DFT results

compound & symmetry & system & method & surface energy [J/m2] \\
\hline
Cs$_2$S$_3$ & Cmc2$_1$, No. 36 & (100)-oriented surface, film thickness 11.4 Å & PBEsol & 0.19 \\